## isolated neutral Fe–Ba atom pair, energies in the center-of-mass system, collision at zero impact parameter, lowest state found
scalar-relativistic r2SCAN results
remark: not checked against measurements
distance of closest approach at 1 eV: 1.820 Å
distance of closest approach at 3 eV: 1.711 Å
distance of closest approach at 10 eV: 1.533 Å
distance of closest approach at 30 eV: 1.321 Å
distance of closest approach at 100 eV: 1.074 Å
distance of closest approach at 300 eV: 0.857 Å